Computed values

Calculations on the etch step (*O)3SiF + HCl(g) → (*O)2SiClF + *OH (HCl breaking the Si-O back bond) on α-cristobalite SiO$_2$(101) surface with 4.9 NH$_2$ groups per nm² (cell area 1.63 nm²) with transition-state theory on HSE06-D3(BJ)//r2SCAN+rVV10 with a ωB97M-V cluster correction (remark: r2SCAN+rVV10 missed its lab check on barriers; the surface is metastable, as it has a lower form) yield a log10 of the reaction rate per free site in s⁻¹ from the gas phase at 1 Torr and 25 °C of -18.5, a log10 of the reaction rate per free site in s⁻¹ from the gas phase at 1 Torr and 250 °C of -9.6 and a log10 of the reaction rate per free site in s⁻¹ from the gas phase at 1 Torr and 600 °C of -4.8. Calculations on the aqueous complexation reaction [Ti(C$_2$O$_4$)$_2$(OH)$_2$]²⁻ + C$_2$H$_2$O$_4$ = [Ti(C$_2$O$_4$)$_3$]²⁻ + 2 H$_2$O (ligand, in any protonation state: oxalate) with ωB97M-V/SMD//B3LYP-D4 with 12 explicit outer waters (remark: not checked against measurements, and ωB97M-V/SMD's mean absolute error on binding constants is 2.5 log units) yield a log_10 K (25 °C) of 0.2 and a standard free energy of reaction (ΔG°_r, 25 °C) of -1.1 kJ mol⁻¹. Calculations on substitutional W on the Hf site adjacent to substitutional Sr on the Hf site (W$_\text{Hf}$–Sr$_\text{Hf}$) in HfZrO$_4$ (Pc, no. 7) (polar orthorhombic phase, Hf and Zr in alternate (001) planes, charge -2, spin 1, about C1 symmetry, nucleus: O with 2 Zr at 2.08 to 2.35 Å, 1 W at 2.12 Å and 1 Hf at 2.21 Å, 2.12 Å from the atom with the most spin) with r2SCAN on HSE06 geometries yield an oxygen-17 quadrupole coupling constant (QCC) of -2.89 MHz and an integrated spin magnetization in the atom's Voronoi volume of 0.048 electrons. Calculations on the reaction HBr(g) → HBr(surface, split or whole) on initially bare rutile TiO$_2$(110) surface at HBr coverage of 5.2 nm⁻² (1.15 nm² supercell) with r2SCAN+rVV10 (remark: not checked against measurements; a rebuilt layer, which a real surface needn't reach; sensitive to the slab's thickness) yield a mean reaction energy between zero coverage and this coverage of -1.16 eV and a coverage-averaged reaction energy, 3.5 nm⁻² → this coverage of -0.74 eV. Calculations on the aqueous conversion of [Zr(C2O4)2(OH)(H2O)3]⁻ (dodecahedral, singlet, ligand bound by 4 carboxyl O) to [Zr(C2O4)2(OH)(H2O)]⁻ (octahedral, singlet, ligand bound by 4 carboxyl O) (balanced by liquid water; ligand, in any protonation state: oxalate) with r2SCAN-D4/SMD//B3LYP-D4 with no outer waters (remark: not checked against measurements) yield a standard free energy change ΔG° at 25 °C of 6.8 kJ mol⁻¹. Calculations on O3 adsorbed on fluorinated rutile GeO2(110), with 5.6 terminal F and 5.6 bridging F per nm² (coverage 0.93 per nm², intact) with HSE06-D3//r2SCAN+rVV10 (remark: not checked against measurements; depends on the slab's thickness) yield an adsorption energy (negative if bound) of -0.19 eV. With LDA + Landauer transport, we obtain for Ti substituting for Al at the Σ11 (113)[1-10] symmetric tilt grain boundary in L12 Al3Sc (0.9 solute atoms per nm²) (remark: the same calculation in r2SCAN missed its lab check on pure metals' clean boundaries; the functionals differ widely on the added resistance; what a magnetic solute adds depends strongly on the functional; the functionals differ on the solute's moment; may not be converged; its magnetic state is unsure) a spin-resolved specific resistance (spin up) of 3.43 fΩ m² and a specific resistance for spin-down electrons of 3.43 fΩ m². Calculations on an ordered monolayer of the thiol C8H18S (R-SH → RS* + ½ H2, R = octyl) on bare WC(0001), ending in W (4.55 molecules per nm², 1 per cell) with rev-vdW-DF2 (remark: this kind of calculation missed its lab check; such tilts were far too large) yield a chain tilt angle from the surface normal of 38 degrees. With DFT (r2SCAN), we obtain for a H interstitial adjacent to a substitutional N dopant (H$_\text{i}$–N$_\text{C}$) in C (Fd$\bar{3}$m, no. 227) (defect charge +1, point group C3v) a H-N bond distance at the defect site of 1.076 Å and a net integrated spin magnetization of 1 μ_B. Calculations on a missing Zn atom adjacent to substitutional Cl on the Se site (v$_\text{Zn}$–Cl$_\text{Se}$) in ZnSe (energetically preferred configuration in each charge state) with DD-r2SCAN (remark: not checked against measurements) yield a lowest eigenvalue of the elastic dipole tensor in charge state -1, with the Fermi level at the VBM (positive for lattice expansion) of -4.9 eV, a middle eigenvalue of the elastic dipole tensor, charge state -1, E$_F$ at the valence band maximum (positive for lattice expansion) of -4.9 eV and a P$_1$ in the -1 charge state for E$_F$ = E$_v$ (elastic dipole principal values ordered P$_1$ ≥ P$_2$ ≥ P$_3$, positive for dilatation of the crystal) of -4.0 eV. With harmonic transition-state theory on RPBE//rev-vdW-DF2, we obtain for the reaction Ru(EtCp)2* → Ru(EtCp)* + (EtCp)* on Ru(0001) precovered with 3.8 CO per nm² (1.59 nm² cell) (remark: the saddle is mainly another motion than the bond's breaking; may be too fast, as any rise to the separated fragments isn't counted; the reactant is unbound in this method, so this means little) a log10 of the forward rate coefficient in s⁻¹ at 200 °C of -3.8, a log10 of the forward rate coefficient in s⁻¹ at 300 °C of -1.0 and a log10 of the forward rate coefficient in s⁻¹ at 400 °C of 1.0. Calculations on wurtzite CdS (P63mc) with Br on 2.78% of the S sites (5.5×10²⁰ cm⁻³) (periodic array of neutral dopants, at the undoped r2SCAN+rVV10 lattice, no spin-orbit coupling) with HSE06 on r2SCAN geometries (remark: not checked against measurements) yield a dopant-induced VB edge shift (host-core reference) of -0.030 eV, an unfolded spectral weight of the valence band maximum of 95 %, a VBM weight on Br of 0.4 %, a conduction-band shift ΔE$_c$ relative to the undoped crystal, aligned at the host cores of -0.101 eV, a CBM spectral weight of 100 % and a Br character of the CBM of 0.8 %. With rev-vdW-DF2, we obtain for the reaction SiFI2* → SiI2* + F* on Si-terminated HfSi(210) (axes b < c < a) (remark: not checked against measurements) a reaction energy with each species adsorbed separately of -0.16 eV. Calculations on the reaction Zr* + 4 F* + 2 iPrOH(g) → ZrF2(OiPr)2(g) + 2 HF(g) at the added Zr atom (originally bonded to 6 F) on β-ZrF4(100) with one added ZrF4 unit (1.54 nm² cell) with r2SCAN+rVV10 (remark: this method missed its lab check on which materials etch) yield a net reaction energy per atom removed of 2.82 eV. With r2SCAN+rVV10, we obtain for a C atom (bonded to O and 2 C, and to Ta of the surface) of intact adsorbed acetylacetone (enol) on clean Ta(110) surface (coverage = 0.81/nm2) a C-O bond distance of 1.47 Å, a d$_{min}$(C–C) of 1.47 Å, a longest C-C bond distance of 1.50 Å, a C–Ta bond length to the surface of 2.30 Å and a height z (z = 0 at the top heavy atom of the adsorbate-free surface) of 2.2 Å. Calculations on an O atom (bonded to 3 Ga; 2.55 Å from the defect) at an O vacancy (charge +2; the missing O was bonded to 4 Ga; nearest metals Ga at 2.1 Å, Ga at 2.1 Å, Ga at 2.3 Å, Ga at 2.4 Å and Ga at 3.1 Å) in Ga$_2$O$_3$ (amorphous) with HSE06 on r2SCAN geometries (remark: such values missed their lab check; a learned potential made the glass) yield a ¹⁷O quadrupole coupling constant (C_Q) of 5.48 MHz.